Computed values

- one Ca atom on free-standing pristine monolayer h-BN, at the transition state for passing through: r2SCAN+rVV10 distance from the sheet's mid-plane 0.10 Å, Bader charge of Ca 1.46 e, Hirshfeld moment of Ca 0.00 μB, net spin moment 0 μB, shortest Ca-N distance 2.04 Å, shortest Ca-B distance 2.55 Å
- single molybdenum atom on free-standing graphene with a C monovacancy under a 2% biaxial tensile strain, at the site where it adsorbs: r2SCAN+rVV10 (remark: this method missed its lab check) distance from the sheet's mid-plane 1.29 Å
- single Ru atom on freestanding pristine monolayer 1H-NbS2, activated state for permeation through the membrane: rev-vdW-DF2 distance from the sheet's mid-plane 0.38 Å, Bader charge of Ru 0.16 e, Hirshfeld moment of Ru 0.00 μB, net spin moment 0 μB, shortest Ru-S distance 2.30 Å, shortest Ru-Nb distance 2.38 Å
- one Sn atom on a free-standing trigonal-prismatic (1H) WS2 monolayer lacking one S atom in the upper face and the S atom directly beneath it, activated state for permeation through the membrane: r2SCAN+rVV10 distance from the sheet's mid-plane 0.84 Å, Bader charge of Sn 0.11 e, Hirshfeld moment of Sn 0.00 μB, net spin moment 0 μB, shortest Sn-W distance 2.56 Å, deformation energy of the sheet 5.88 eV
- one Ru atom on free-standing pristine hexagonal bilayer SiO2, where it lands: r2SCAN+rVV10 (remark: this method missed its lab check) distance from the sheet's mid-plane 2.55 Å
- one palladium atom on free-standing graphene with a single carbon vacancy whose 3 rim atoms are replaced by nitrogen, activated state for permeation through the membrane: r2SCAN+rVV10 distance from the sheet's mid-plane 0.01 Å, Bader charge of Pd 0.73 e, shortest Pd-N distance 1.87 Å, shortest Pd-C distance 2.26 Å, deformation energy of the sheet 2.96 eV
- V single atom on defective free-standing 1H-WS2 monolayer with one missing W atom, at the site of strongest binding: r2SCAN+rVV10 distance from the sheet's mid-plane 0.00 Å, Bader charge of V 1.46 e, Hirshfeld moment of V 0.46 μB, net spin moment 1 μB, shortest V-S distance 2.35 Å, shortest V-W distance 3.15 Å
- Fe adatom on substrate-free graphene with a nanopore of four missing atoms (one C and its three nearest neighbours), at the site where it adsorbs: r2SCAN+rVV10 (remark: this method missed its lab check) distance from the sheet's mid-plane 0.00 Å